DFT results

At the MACE-MPA-0 (machine-learned potential) level, BiTi$_2$Sc$_2$Sb in Cmmm shows a formation energy from the elements of -0.56 eV/atom.
At the HSE06 level, RhRuTi$_4$ in P4/mmm (remark: doubtful: it includes the strain energy of another functional's geometry) shows a formation energy from the elements of -0.71 eV/atom.
At the r2SCAN level, Ga$_3$InBSb$_5$ in R3m shows a formation energy from the elements of 0.01 eV/atom.
According to PET-OMat-S (machine-learned potential), Sn$_2$CuPd$_9$ in P4/mmm has a formation energy from the elements of -0.35 eV/atom.
According to BEEF-vdW, Ga$_3$BN$_2$Sb$_2$ in Pm (remark: doubtful: it includes the strain energy of another functional's geometry) has a formation energy from the elements of -0.03 eV/atom.
According to r2SCAN, AgCu2LaBi2 in P-3m1 has a formation energy from the elements of -0.28 eV/atom.
At the rev-vdW-DF2 level, Bi$_3$AsS$_3$Te$_3$ in Pm shows a formation energy from the elements of -0.26 eV/atom.
At the PBEsol level, Zn$_4$BeSe$_2$Te$_3$ in R3m shows a formation energy from the elements of -0.47 eV/atom.
At the r2SCAN level, Sn$_3$Si$_4$C$_5$ in P3m1 shows a formation energy from the elements of 0.89 eV/atom.
At the HSE06+D3(BJ) level, PtTi$_2$S$_6$ in P-3m1 shows a formation energy from the elements of -1.20 eV/atom.
At the LDA level, InScCS in P2/m (remark: doubtful: it includes the strain energy of another functional's geometry) shows a formation energy from the elements of -0.51 eV/atom.
At the LDA level, La2Co2PbGe3Si2 in Cm (remark: doubtful: it includes the strain energy of another functional's geometry) shows a formation energy from the elements of -0.51 eV/atom.